Crystal  Space group  Functional  D_calc [g/cc]  Formation energy ΔEcp relative to the most competing phases [meV atom⁻¹]  Energy of cohesion [eV atom⁻¹]  Density of states at the Fermi level [per eV per atom]
Au5EuKSi3  P4mm  r2SCAN meta-GGA  10.23  41  3.82  0.37